1. YPtAl intermetallic (Pnma), r2SCAN structure, axes b < a < c: r²SCAN + spin-orbit coupling product of bulk resistivity and electron mean free path for current along a, with constant mean free path 18.3 ×10⁻¹⁶ Ω m², b-axis ρ₀λ figure of merit in the constant-mean-free-path approximation 17.4 ×10⁻¹⁶ Ω m², resistivity–mean free path product for transport along c, constant-λ approximation 36.7 ×10⁻¹⁶ Ω m², resistivity × mean free path (constant MFP, based on direction-averaged conductivity) 21.5 ×10⁻¹⁶ Ω m²
2. beta-Si3N4 (0001) with 6.0 OH and 6.0 NH groups per nm², reaction N-H* + butanal → N-(butanal·H)*, 1.50 nm² cell: optB88-vdW//r²SCAN+rVV10 (remark: r2SCAN+rVV10 missed its lab check on barriers; a lower path may exist; the slab has a lower form) surface reaction barrier starting from the adsorbed state 2.28 eV, transition-state energy referenced to the reactants at infinite separation 1.44 eV
3. Mo (Im-3m), atomic N adsorbate on the (110)-oriented surface, unreconstructed, with the step along [1-11], on the vicinal (5 4 -1) surface with terraces 11.5 Å wide, one N per 8.1 Å of step: RPBE on rescaled PBEsol geometries (remark: not checked against measurements) energetic preference for the best step site over the best terrace site (positive for accumulation at steps) -0.12 eV, change in step line energy upon N segregation from the terrace to the step edge 14 meV/Å, log10 enrichment factor of the preferred step site over the preferred terrace site from dilute-limit Boltzmann statistics at 25 °C -2.0, log10 enrichment factor of the preferred step site over the preferred terrace site from dilute-limit Boltzmann statistics at 200 °C -1.2, log10 enrichment factor of the preferred step site over the preferred terrace site from dilute-limit Boltzmann statistics at 400 °C -0.9
4. the transition state of the gas-phase ligand exchange WH2Cp2 + AlCl3 → WH2CpCl + AlCpCl2, singlet path, step 1 of 2: ωB97X-D3(BJ) Al–C separation for the bond created by the reaction 2.00 angstrom, Mayer bond order for the aluminum–carbon bond established in the course of the reaction 0.78
5. a-GaZnO (Ga:Zn = 1:5), Zn atom (neighbours O at 1.86, 1.91 and 1.91 Å; nearest metal Zn at 2.80 Å; 2.41 Å from the defect) at an O vacancy (charge +2; the missing O was bonded to 4 Zn; nearest metals Zn at 1.9 Å, Zn at 2.4 Å, Zn at 2.7 Å, Zn at 2.8 Å and Ga at 3.1 Å): r²SCAN ΔSCF (remark: not checked against measurements; a learned potential made the glass; includes a lasting rearrangement of the glass; without the cell's charged background, about 0.2 eV higher per unit of positive charge) ΔE_B(Zn 2p) with respect to the pristine-film Zn average 0.91 eV
6. the aqueous equilibrium [Fe(NH3)3(H2O)3]²⁺ ⇌ [Fe(NH3)3(OH)(H2O)2]⁺ + H⁺: PBE0-D3(BJ)/SMD//B3LYP-D4 with 12 explicit outer waters (remark: the same calculation in ωB97M-V/SMD missed its lab check; the method's mean absolute error on like measurements is 2.2 log units) acid dissociation exponent at 25 °C 6.8
7. one O2 molecule on free-standing graphene with a six-atom hole (one ring) whose 6 rim atoms are replaced by O: HSE06-D3(BJ) on r²SCAN+rVV10 geometries (remark: r2SCAN+rVV10 missed its lab check on the few such cases measured) adsorption energy (in its physisorption well on the way out, negative if bound) -0.096 eV, adsorption energy (in its physisorption well on the way in, negative if bound) -0.075 eV, adsorption energy in the well inside the pore (vs. free gas, negative if bound) -0.095 eV
8. non-crystalline In–Ga–Zn oxide with [In]:[Ga]:[Zn] = 1:3:6, O atom (neighbours Zn at 1.91 Å (which has 3 O), Zn at 1.96 Å (5 O), In at 2.08 Å (4 O); 2.77 Å from the defect) at an O vacancy (charge 0; the missing O was bonded to 1 In, 1 Ga and 2 Zn; nearest metals Ga at 1.7 Å, Zn at 1.7 Å, Zn at 1.9 Å, In at 2.8 Å and Ga at 3.5 Å): r²SCAN with a full core hole (remark: such values missed their lab check; a learned potential made the glass) O K-edge XAS onset shift vs. the same atom in the defect-free structure -0.49 eV, change in oxygen K-edge X-ray absorption centroid energy from that of the same atom without the defect 0.25 eV
9. indium antimonide InSb (F-43m), intrinsic SF on (111), under 3% compressive strain along the plane's normal, counting the work against that constant stress, repeated every 51 Å: r2SCAN (remark: not checked against measurements) theoretical bandgap narrowing 0.034 eV, valence-band offset relative to the perfect crystal (positive when the edge is higher) 0.031 eV, ΔE_c relative to the perfect crystal (positive = higher in energy) -0.003 eV
10. F on O's site in amorphous Ga-Zn oxide (Ga:Zn = 5:1), at an O site originally bonded to Ga at 1.84 Å, Ga at 1.92 Å, Ga at 1.96 Å: HISS (remark: a learned potential made the glass; not checked against measurements; one site in one model) transition level ε(1−/1+) measured down from the CBM -0.19 eV
11. glassy InGaZnO4, Ga atom (bonded to 4 O; 2.46 Å from the defect) at interstitial H (charge +1; as a hydroxyl; nearest metals Zn at 2.3 Å, Ga at 2.5 Å, Zn at 2.6 Å, Ga at 2.7 Å and Zn at 3.4 Å): r2SCAN (remark: not checked against measurements; a learned potential made the glass; without the cell's charged background, about 0.2 eV higher per unit of positive charge; with the core hole its sign may differ) initial-state Ga 1s core-level binding energy shift relative to the Ga average in the defect-free film 0.10 eV, initial-state chemical shift of the Ga 1s XPS binding energy from the same atom's defect-free value 0.43 eV
12. cadmium sulfide CdS (F-43m), 1/2[1-10](111) slip, in the shuffle set: PBEsol on r²SCAN geometries (remark: not checked against measurements) unstable stacking energy, atoms relaxed only perpendicular to the fault plane 534 mJ/m²
13. Sc5Sn3 intermetallic (P63/mcm), r2SCAN structure: PBEsol + Boltzmann transport with a constant mean free path (remark: the same calculation in r2SCAN missed its lab check; a component's sign depends on the scattering that is assumed) ordinary Hall coefficient R_0 at 295 K in a weak field parallel to a (negative for electron-like carriers) -6.59 ×10⁻¹⁰ m³/C, low-field ordinary Hall coefficient R_H at 295 K for B ∥ c -5.34 ×10⁻¹⁰ m³/C, 295 K ordinary Hall coeff. (low field, avg. over directions, − for electrons, + for holes) -6.17 ×10⁻¹⁰ m³/C
14. N2H4(ads) on CH2CHCH2-precovered Rh(111) with a CH2CHCH2 areal density of 3.0 × 10^14 cm⁻², 1.01 nm² cell: rev-vdW-DF2 (remark: this method missed its lab check on clean surfaces) adsorbate binding energy (negative = attractive) -1.02 eV, adsorption energy penalty vs. the clean surface (positive = weaker binding) 0.54 eV
15. reaction Cu(iPr-amd)* + H* → Cu* + HiPr-amd* on Al-terminated θ-CuAl2(001), HiPr-amd: N,N'-diisopropylacetamidine, iPr-amd: N,N'-diisopropylacetamidinate: harmonic transition-state theory on rev-vdW-DF2 (remark: this method missed its lab check on barriers; the surface itself rearranges; the saddle is only one stage's, and another may be higher; DFT didn't follow the whole path) log₁₀(k_−1/s⁻¹), reverse step, per site with θ = 1 for each reacting adsorbate, T = 300 °C 4.5
16. monoclinic Hf0.5Zr0.5O2, space group P21/c, with Ge substituted on 3.12% of the cation sublattice, stress-free, one quasi-random Zr16Hf15GeO64 cell: LDA (remark: not checked against measurements) theoretical band-gap energy (counting any defect levels) 3.51 eV